{"compound": "Ta4Ru3RhGa2Al2", "space_group": "Imm2", "method": "DFT (PBEsol)", "remark": "doubtful: it relaxed to a cell whose proportions differ from the given one's by over 8%", "volume [Å³/atom]": 14.9}
{"compound": "stannite Cu2HgGeS4", "space_group": "I-42m", "method": "TASK", "calculated widest gap near the Fermi level [eV]": 0.693, "calculated gap between filled and empty levels [eV]": 0.693, "measured": "Cu2HgGeS4 (high-temperature orthorhombic, Pmn21): band gap = 1.6 eV"}
{"compound": "Zr5TiC6", "space_group": "P-1", "method": "HISS", "density of states within about 0.4 eV of the Fermi level [states/eV per atom]": 0.091}
{"compound": "Ti4NO", "space_group": "I41md", "method": "DFT (PBEsol)", "remark": "doubtful: the cell is unstable against strain in DFT", "elastic constant C11 [GPa]": 401.1, "elastic constant C12 [GPa]": 111.9, "elastic constant C13 [GPa]": 110.4, "elastic constant C33 [GPa]": 424.1, "elastic constant C44 [GPa]": 151.7}
{"compound": "H4MnAs3NS6", "space_group": "R3", "system": "oxygen dopant on a nitrogen site, 1 out of 4", "method": "DFT (LDA)", "remark": "doubtful: it includes the strain energy of another functional's geometry", "substitution energy [eV]": 0.98}
{"compound": "Ti2NbPd8", "space_group": "C2/m", "method": "DFT (PBEsol)", "volume [Å³/atom]": 14.8}
{"compound": "CaAuBiSe3", "space_group": "P21/m", "system": "(010) slab, 8.1 Å thick film", "method": "HLE17", "electron affinity [eV]": 4.55}
{"compound": "Ta2NbO6", "space_group": "P42/mnm", "system": "Sc substituting for Nb, 1 in 4", "method": "DFT (r2SCAN)", "lattice constant a [Å]": 4.899, "lattice constant c [Å]": 8.900, "mean distance from the doped site to its 6 nearest neighbours [Å]": 2.134, "change in volume per atom [%]": 0.450}
{"compound": "Zr5Ge3", "space_group": "P63/mcm", "method": "TM", "density of states within about 0.4 eV of the Fermi level [states/eV per atom]": 0.530}
{"compound": "wurtzite LiBr", "space_group": "P63mc", "system": "(10-10) surface, 3.6 Å film", "method": "hybrid DFT (HSE06)", "calculated smallest direct gap [eV]": 6.365, "measured": "bulk LiBr (rock salt, Fm-3m): band gap = 7.6 eV (mostly low-temperature values)"}
{"compound": "Y6C2NTe3", "space_group": "C2/m", "system": "(010) slab, 16.9 Å thick film", "method": "SOGGA", "remark": "doubtful: it includes the strain energy of another functional's geometry", "surface energy [J/m2]": 1.34}
{"compound": "B2 PdAl", "space_group": "Pm-3m", "system": "Mg substituting for Pd, 1 in 16", "method": "SOGGA11", "substitution energy [eV]": 1.78}
{"compound": "Pb7S2Te5", "space_group": "P-1", "system": "germanium dopant on a lead site (next to 3 S and 3 Te), 1 out of 14", "method": "hybrid DFT (HSE06)", "remark": "doubtful: the cells may differ in a second way, such as a distortion that only some of them made, so their differences needn't come from the stated change", "calculated widest gap near the Fermi level [eV]": 1.153, "calculated gap between filled and empty levels [eV]": 1.153}
{"compound": "lacunar spinel V4GaSe8", "space_group": "F-43m", "method": "PBEsol+DMFT", "largest lasting moment of a d shell in the paramagnet [μB]": 0.906, "largest instantaneous moment of a d shell [μB]": 2.027}
{"compound": "ScMnPt2", "space_group": "P4/mmm", "system": "iron dopant on a manganese site, 1 out of 8", "method": "DFT (r2SCAN)", "density of states within about 0.4 eV of the Fermi level [states/eV per atom]": 0.328, "spin polarisation near the Fermi level [%]": -61.45, "net spin moment of the cell [μB]": 30.4, "largest spin moment on one atom [μB]": 4.087}
{"compound": "K2PtTe2", "space_group": "C2/m", "system": "P substituting for Te, 1 in 14", "method": "DFT (PBEsol)", "substitution energy [eV]": 1.13}